* a-InGaZnO4, O atom (bonded to 1 In, 1 Ga and 2 Zn; 3.03 Å from the defect) at an O vacancy (charge 0; the missing O was bonded to 1 In and 3 Zn; nearest metals Zn at 1.6 Å, Zn at 1.8 Å, In at 1.9 Å, Zn at 2.5 Å and Ga at 3.3 Å): DFT-r2SCAN (remark: not checked against measurements; a learned potential made the glass; with the core hole its sign may differ) initial-state O 1s core-level binding energy shift relative to the O average in the defect-free film 0.33 eV, O 1s binding energy shift in the initial-state approximation, relative to the same atom without the defect 0.17 eV